DFT results

Task: estimate the scalar-relativistic Hartree-Fock result for an isolated pair of neutral B and Bi atoms (lowest electronic state found, head-on collision, by centre-of-mass energy) (remark: not checked against measurements; lacks spin-orbit coupling, which matters here).
Answer: r_min(E = 1 eV) 1.812 Å, r_min(E = 3 eV) 1.678 Å, r_min(E = 10 eV) 1.439 Å, r_min(E = 30 eV) 1.176 Å and r_min(E = 100 eV) 0.888 Å

Q: What does scalar-relativistic r2SCAN give for an isolated pair of neutral H and Kr atoms (lowest electronic state found, head-on collision, by centre-of-mass energy) (remark: not checked against measurements)?
A: The r_min(E = 1000 eV) is 0.1728 Å and the r_min(E = 3000 eV) is 0.0903 Å.

Q: What does scalar-relativistic Hartree-Fock give for a neutral Cu atom interacting with a neutral Ir atom in vacuum (collision: head-on, energy: CM frame, electronic state: lowest found) (remark: not checked against measurements; lacks spin-orbit coupling, which matters here)?
A: The r_min(E = 1 eV) is 2.065 Å, the r_min(E = 3 eV) is 1.887 Å, the r_min(E = 10 eV) is 1.633 Å, the r_min(E = 30 eV) is 1.371 Å and the r_min(E = 100 eV) is 1.098 Å.

Task: estimate the scalar-relativistic PBE0 result for a neutral S atom interacting with a neutral Au atom in vacuum (collision: head-on, energy: CM frame, electronic state: lowest found) (remark: not checked against measurements).
Answer: r_min(E = 1 eV) 1.725 Å, r_min(E = 3 eV) 1.655 Å, r_min(E = 10 eV) 1.507 Å, r_min(E = 30 eV) 1.310 Å, r_min(E = 100 eV) 1.060 Å and r_min(E = 300 eV) 0.835 Å